Q: What does r²SCAN give for ScHf2Co [Pnma, no. 62]?
A: The average Bader charge of Sc is 1.37 e, the average Bader charge of Hf is 0.44 e and the average Bader charge of Co is -2.25 e.